Simulation summary

We ran HSE06 on InAl5As3P3 (space group P3m1) and found that its calculated band gap is 1.28 eV.

When unstrained GeO2 (rutile, P42/mnm) is measured, the optical gap is 5.35 eV (direct-allowed transition). We ran HSE06 on rutile GeO2 (under uniaxial strain of +0.8% in the [110] direction) and found that its calculated band gap is 3.64 eV.

We ran WC on Pt4I3Br5 (space group P1) and found that its calculated band gap is 1.15 eV.

We ran PBEsol on Ca4AsBiO (space group I4mm) (in the Ca4AsSbO lattice) and found that its calculated band gap is 0.96 eV.